Formula & System & Method & Remark & Result \\
\hline
reduced-density amorphous InGaZnO₄ (ρ = 4.75 g cm⁻³) & O atom (bonded to 2 In and 1 Ga; 3.69 Å from the defect) at interstitial H (charge +1; as a hydroxyl; nearest metals In at 2.6 Å, In at 2.6 Å, Zn at 3.7 Å, Zn at 3.7 Å and Zn at 3.8 Å) & HSE06 on r²SCAN geometries & such values missed their lab check; a learned potential made the glass & ¹⁷O quadrupole coupling constant (C_Q) 6.26 MHz \\
methylated amorphous SiO2 (a model of SiOCH), with 2.8 Si-CH3 and 1.4 OH per nm², carrying the product of O-H* + Ru(C6H6)(chd) → O-Ru(C6H6)(chd·H)* & reaction Ru(C6H6)(chd·H)* + H2 → RuH(C6H6)* + chd·H2, cell footprint 1.45 nm² & HSE06-D3(BJ)//r²SCAN+rVV10 & not checked against measurements; one patch of a glass that a learned potential made; the slab may have a lower form & ΔE, separated reactants → adsorbed products -0.60 eV; reaction energy from the separated reactants to the separated products 0.74 eV; reaction energy including product desorption, relative to the separated reactants, with the surface annealed 0.50 eV; desorption energy of the gaseous by-product 1.34 eV \\